baddeleyite (ZrO$_2$), F$_\text{O}$ center, lowest-energy configuration for each charge state | HSEsol (remark: not checked against measurements) | relaxation volume ΔV$_{rel}$ of the +1 charge state, Fermi energy at the valence band edge: -1.0 Å3 | Ω$_{rel}$ for q = +1 with E$_F$ at the conduction-band minimum: 0.1 Å3 | biaxial strain coefficient of the formation energy ((001) plane, tensile strain positive) in charge state +1, Fermi energy at the valence-band maximum: 14 meV/% | strain derivative of the defect formation energy under uniaxial tension along [100], charge state +1, Fermi level at the VBM: 36 meV/%
HfO2 (Pca21), Ti on Hf's site next to interstitial O, in its lowest form at each charge | HSE06 (remark: not checked against measurements) | V$_{rel}$ (q = 0): 4.1 Å3 | formation energy sensitivity to equibiaxial tensile strain in the (001) plane for the defect with charge 0, ∂E$_{form}$/∂ε: -16 meV/% | strain coefficient of the formation energy for uniaxial stress along [100], tension positive, charge state q = 0: -39 meV/%